{"formula": "the reaction HCOOH* → COOH* + H* on Mo(321) precovered with 6.3 Br per nm²", "case": "1.11 nm² cell", "xc": "r²SCAN+rVV10//rev-vdW-DF2", "remark": "the same calculation in rev-vdW-DF2 missed its lab check on clean surfaces' barriers; any barrier to entering the layer is left out", "transition-state energy relative to the gas-phase reactant [eV]": -0.75}